Computed values

Task: estimate the r²SCAN+rVV10 with HSE06 band edges result for Pnma MgB4(001) on C2/m MnPS3(001).
Answer: valence offset (film less substrate) 2.00 eV and conduction offset (film less substrate) -0.315 eV

Q: What does r²SCAN+rVV10 with HSE06 band edges give for F-43m TaRuSb(100) on Pm-3m KMnF3(100)?
A: The valence offset (film less substrate) is 1.45 eV and the conduction offset (film less substrate) is -2.38 eV.

Q: What does r²SCAN+rVV10 with HSE06 band edges give for Fm-3m Rb2Se(111) on R-3c Cr2O3(0001)?
A: The valence offset (film less substrate) is 0.910 eV and the conduction offset (film less substrate) is -1.00 eV.

Q: What does r²SCAN+rVV10 with HSE06 band edges give for P63/mmc MoTe2(0001) on Pnma SnSe(100)?
A: The valence offset (film less substrate) is -0.391 eV and the conduction offset (film less substrate) is -0.165 eV.

Task: estimate the r²SCAN+rVV10 with HSE06 band edges result for CaGeN$_2$(100) deposited on trigonal SiO$_2$(10$\bar{1}$0).
Answer: valence offset (film less substrate) 2.40 eV and conduction offset (film less substrate) -1.46 eV

Task: estimate the r²SCAN+rVV10 with HSE06 band edges result for InSb(110) deposited on BAsO$_4$(100).
Answer: valence offset (film less substrate) 6.53 eV

Task: estimate the r²SCAN+rVV10 with HSE06 band edges result for ZrSiO$_4$(100) deposited on Si(111).
Answer: valence offset (film less substrate) -4.85 eV and conduction offset (film less substrate) 0.529 eV

Task: estimate the r²SCAN+rVV10 with HSE06 band edges result for cubic SrZrO$_3$(100) deposited on ZnFe$_2$O$_4$(100).
Answer: valence offset (film less substrate) 0.932 eV and conduction offset (film less substrate) 2.89 eV

Q: What does r²SCAN+rVV10 with HSE06 band edges give for KAuO$_2$(010) deposited on SrTiO$_3$(110)?
A: The valence offset (film less substrate) is 2.40 eV and the conduction offset (film less substrate) is 1.96 eV.

Task: estimate the r²SCAN+rVV10 with HSE06 band edges result for tetragonal GeO$_2$(100) deposited on BaZnO$_2$(10$\bar{1}$0), coincidence cell 2.
Answer: valence offset (film less substrate) -2.38 eV and conduction offset (film less substrate) -2.61 eV

Q: What does r²SCAN+rVV10 with HSE06 band edges give for Xe(111) deposited on ZrSe$_2$(0001)?
A: The valence offset (film less substrate) is -2.11 eV and the conduction offset (film less substrate) is 4.01 eV.

Task: estimate the r²SCAN+rVV10 with HSE06 band edges result for MoSe$_2$(0001) deposited on BaMg$_2$As$_2$(0001).
Answer: valence offset (film less substrate) -0.868 eV and conduction offset (film less substrate) -1.04 eV